| Crystal | System | Functional | Remark | (0/-1) charge transition level above the a-In₃GaZn₂O₈ VBM [eV] |
|---|---|---|---|---|
| Mg on In's site near the interface of amorphous HfO2 on amorphous In3GaZn2O8 | 1.1 Å into the amorphous In3GaZn2O8 from interface 2, at a site bonded to 6 O | TASK | one site in one model; one charge is only metastable; the glass itself may hold the carrier; not converged with the cell's size; the same calculation in HSE06 missed its lab check | -0.07 |